| Crystal | Symmetry | System | Functional | Remark | Binding energy of interstitial fluorine to the vacancy excluding ZPE (positive for attraction) [eV] | Vacancy trap binding energy for the fluorine interstitial (attraction positive, r2SCAN ZPVE included) [eV] |
|---|---|---|---|---|---|---|
| hexagonal pentatitanium trisilicide | No. 193 | fluorine trapped by the silicon vacancy, F coordinated by 3 Ti | RPBE on rescaled r2SCAN geometries | not checked against measurements | 0.26 | 0.25 |